Formula & Symmetry & Case & Functional & Remark & Result \\
\hline
Sc$_{3}$VP$_{4}$ & P3m1 & - & PBEsol & - & density 3.799 g/cm^3; mean nearest-neighbor separation 2.530 Å; lattice parameter along the a axis 3.588 Å; c 12.14 Å; average distance from the Sc site to its 6 nearest neighbors 2.613 Å \\
Mg2BeTe3 & Cc & - & PBEsol & without LO-TO splitting & ω$_{max}$(Γ) 439 cm-1 \\
Sr$_{2}$SeTe & R$\bar{3}$m & - & optB86b-vdW & - & calculated band gap 1.8 eV \\
Mo$_{2}$S$_{2}$SeTe & Cm & - & PET-OMAD-S+D3(BJ) (machine-learned potential) & without LO-TO splitting & ω$_{max}$(Γ) 426 cm-1 \\
HfGe & Cmcm & - & r2SCAN & - & cell volume per atom 18 Å^3/atom \\
MoSbBi & I4/mmm & +0.5% isotropic strain within the (001) plane & r2SCAN+D3(BJ) & - & density of electronic states g(E) within roughly 0.2 eV on either side of the Fermi level 0.513 states/eV per atom; E$_{strain}$ 0.335 meV per atom; average in-plane stress (tensile positive) 0.530 GPa \\
Ru5GeSi4 & P4/mmm & - & TM & - & cell volume per atom 13 Å^3/atom \\
Nb4PdAg & Cmmm & - & LDA & - & E$_{form}$ -0.1 eV per atom \\